Al$_{4}$Te$_{2}$SeS, 2D sheet / HSE06@PBE (remark: doubtful) / ionization energy 5.49 eV
BP, 2D sheet / hybrid DFT (HSE06) / ionization energy 5.44 eV
MoTe$_{2}$, 2D sheet, in-plane strain: -1%, biaxial / DFT (LDA) / ionization energy 5.06 eV
Pb$_{2}$SSe, 2D sheet / HSE03 (remark: doubtful) / ionization energy 4.55 eV
WSSe, 2D sheet / HSE06@PBE (remark: doubtful) / ionization energy 5.24 eV
SnO, 2D sheet / DFT (r2SCAN) / ionization energy 5.81 eV
Bi$_{2}$OSe$_{2}$, 2D sheet / optB88-vdW / ionization energy 5.48 eV
MoSe$_{2}$, 2D sheet, in-plane strain: -1%, biaxial / DFT (LDA) / ionization energy 5.53 eV
GeSb$_{2}$Te$_{4}$, 2D sheet, in-plane strain: +0.75%, biaxial / DFT-PBEsol (remark: doubtful) / ionization energy 5.12 eV
BiCl$_{3}$, 2D sheet, +1.6% in-plane uniaxial strain perpendicular to the shortest lattice vector / revPBE / ionization energy 7.74 eV
GeSb$_{2}$Se$_{2}$Te$_{2}$, 2D sheet, -2% in-plane uniaxial strain perpendicular to the shortest lattice vector / HSE06@PBE (remark: doubtful) / ionization energy 4.66 eV
WS$_{2}$, 2D sheet, in-plane strain: +2.4%, biaxial / DFT (LDA) / ionization energy 5.89 eV
CuF2, sheet / DFT-PBE / ionization energy 7.61 eV
Sn$_{2}$SSe$_{3}$, 2D sheet / HSE06@PBE (remark: doubtful) / ionization energy 6.57 eV
PtAsF, 2D sheet, +1.5% in-plane uniaxial strain perpendicular to the shortest lattice vector / hybrid DFT (HSE06) (remark: doubtful) / ionization energy 6.74 eV
BiAs$_{5}$Se$_{2}$Te$_{7}$, 2D sheet / DFT-PBEsol (remark: doubtful) / ionization energy 5.01 eV
InGaSe$_{2}$, 2D sheet, +1.6% in-plane uniaxial strain perpendicular to the shortest lattice vector / HSE06+D3(BJ) (remark: doubtful: the step to a band edge, which was taken from another method's bands, may not hold here) / ionization energy 6.31 eV
Sc$_{2}$Ge$_{2}$Se$_{5}$, 2D sheet, in-plane strain: -1%, biaxial / DFT (LDA) / ionization energy 5.76 eV
AsSbSeTe$_{2}$, 2D sheet / DFT (LDA) (remark: doubtful) / ionization energy 5.58 eV
Cu$_{2}$WS$_{4}$, 2D sheet / DFT (LDA) / ionization energy 5.88 eV
HfSTe, 2D sheet, in-plane strain: +2.4%, biaxial / DFT-PBEsol / ionization energy 4.68 eV
Ga₃TeSeS, free-standing 2D crystal / revPBE / ionization energy 5.54 eV
WMoS$_{3}$Se, 2D sheet, +1.6% in-plane uniaxial strain perpendicular to the shortest lattice vector / DFT (LDA) (remark: doubtful) / ionization energy 6.08 eV
In$_{5}$GaSe$_{6}$, 2D sheet, in-plane strain: +0.75%, biaxial / PBE0@PBE / ionization energy 6.64 eV
Bi2Se2Te, sheet / rSCAN / ionization energy 6.16 eV
NbReS$_{3}$Se, 2D sheet / DFT (r2SCAN) (remark: doubtful) / ionization energy 5.91 eV
Bi3AsSe3Te3, sheet / WC / ionization energy 5.43 eV
BiGaSeTe$_{2}$, 2D sheet / DFT (r2SCAN) / ionization energy 5.60 eV
In$_{2}$SeS, 2D sheet, in-plane strain: +3%, biaxial / DFT-PBE (remark: doubtful) / ionization energy 6.12 eV
In$_{5}$SbSe$_{9}$, 2D sheet, in the unit cell of Bi$_{5}$SbSe$_{9}$ / LAK / ionization energy 5.94 eV
TiSSe, 2D sheet, in-plane strain: +1.2%, biaxial / BLYP (remark: doubtful) / ionization energy 5.15 eV
HfSn$_{3}$Se$_{6}$S$_{2}$, 2D sheet, in-plane strain: +0.75%, biaxial / DFT (r2SCAN) / ionization energy 6.55 eV